| formula | space group | case | theory | remark | common logarithm of the vacancy content per matrix atom that puts half of the Br in Br–vacancy complexes at 100 °C | common logarithm of the vacancy content per matrix atom that puts half of the Br in Br–vacancy complexes at 400 °C | common logarithm of the vacancy content per matrix atom that puts half of the Br in Br–vacancy complexes at 800 °C |
|---|---|---|---|---|---|---|---|
| CuAl2 | I4/mcm | one Br atom captured by the Cu monovacancy | PBEsol on rescaled r2SCAN geometries | not checked against measurements; the small cell strains the interstitial, raising its energy | -17.0 | -10.2 | -7.0 |